Computed values

crystal  symmetry  system  functional  remark  result  measured
CuFeI₄  No. 5  Mn_Fe, 1 out of 6  r²SCAN  -  a-axis length 8.842 angstrom; unit-cell parameter b 11.44 angstrom; length of lattice vector c 6.256 angstrom; average bond length at the dopant site (4 nearest neighbors) 2.664 angstrom; change in cell volume per atom 0.334 %  -
α-molybdenum trioxide  No. 62  Gd_Mo, 25% Gd substitution  rVV10  -  a-axis length 13.42 angstrom; unit-cell parameter b 3.809 angstrom; length of lattice vector c 4.114 angstrom; average bond length at the dopant site (4 nearest neighbors) 2.230 angstrom; change in cell volume per atom 1.560 %  -
Y4ZnAl  P4/mmm  -  r²SCAN  -  a-axis length 3.562 angstrom; length of lattice vector c 12.71 angstrom; ρ_calc 4.612 g/cm³; average nearest-neighbour interatomic distance 3.100 angstrom; min. internuclear distance 3.060 angstrom  -
ordered In₀.₂Ga₀.₄Al₀.₄N  No. 44  -  HSE06  -  a-axis length 3.203 angstrom; unit-cell parameter b 16.07 angstrom; length of lattice vector c 4.536 angstrom  -
Cd2HgS3  Imm2  -  r²SCAN  -  a-axis length 4.178 angstrom; unit-cell parameter b 12.52 angstrom; length of lattice vector c 5.895 angstrom; ρ_calc 5.620 g/cm³; average nearest-neighbour interatomic distance 2.551 angstrom; mean nearest-neighbour (NN) distance of mercury for a coordination number of 4 2.571 angstrom  -
In₂NAs  No. 1  -  r²SCAN  -  a-axis length 3.865 angstrom; unit-cell parameter b 6.380 angstrom; length of lattice vector c 10.48 angstrom  -
ZrNiCuZn  No. 216  Co_Ni, 1 out of 8  r²SCAN  -  a-axis length 6.115 angstrom; average bond length at the dopant site (8 nearest neighbors) 2.659 angstrom; change in cell volume per atom 0.236 %  -
Hf₂Zn₃Ga  No. 69  Al_Zn (site 2 of 2), 1 out of 18  r²SCAN  -  a-axis length 6.323 angstrom; unit-cell parameter b 8.522 angstrom; length of lattice vector c 14.76 angstrom; average bond length at the dopant site (3 nearest neighbors) 2.480 angstrom; change in cell volume per atom 0.233 %  -
MoVS₃Se  No. 25  -  r2SCAN+D3(BJ)  -  a-axis length 3.200 angstrom; unit-cell parameter b 12.20 angstrom; length of lattice vector c 5.557 angstrom  -
Ga₅AlN₆  No. 25  Ge_Ga (site 1 of 3), 1 out of 20  r²SCAN  -  a-axis length 3.171 angstrom; unit-cell parameter b 9.521 angstrom; length of lattice vector c 4.486 angstrom; average bond length at the dopant site (4 nearest neighbors) 1.890 angstrom; change in cell volume per atom 0.665 %  -
MnAl  Pm-3m  W substituting for Al, 25% W  r²SCAN  doubtful: the run may have ended in a false, metastable or unconverged electronic or spin state  a-axis length 2.932 angstrom; average bond length at the dopant site (8 nearest neighbors) 2.539 angstrom; change in cell volume per atom -9.130 %  -
Ga₂AlP₃  No. 6  Si_Al (site 1 of 2), 1 out of 4  r²SCAN  -  a-axis length 6.694 angstrom; unit-cell parameter b 3.856 angstrom; length of lattice vector c 9.366 angstrom; average bond length at the dopant site (4 nearest neighbors) 2.296 angstrom; change in cell volume per atom -1.079 %  -
Ca₂Ga₂O₅  No. 46  -  HSE06  -  a-axis length 14.58 angstrom; unit-cell parameter b 5.577 angstrom; length of lattice vector c 5.361 angstrom  -
In2Te3  C2/m  -  HSE06+D3  -  a-axis length 15.35 angstrom; unit-cell parameter b 4.229 angstrom; length of lattice vector c 11.28 angstrom; ρ_calc 5.611 g/cm³; average nearest-neighbour interatomic distance 2.790 angstrom; lattice parameter β (conventional cell) 98.16 °  In2Te3 (β, F-43m): density = 5.73 g/cm³ (300 K)
Y₂BiO₂  No. 139  As_Bi, 1 out of 5  PBEsol  -  a-axis length 3.834 angstrom; length of lattice vector c 13.23 angstrom; average bond length at the dopant site (20 nearest neighbors) 3.744 angstrom; change in cell volume per atom -0.940 %  -
Te₂SeO₇  -  two-dimensional (2D) nanosheet  HSE06  -  a-axis length 4.872 angstrom; unit-cell parameter b 8.654 angstrom; vertical height h between the lowest and highest atoms 9.538 angstrom  -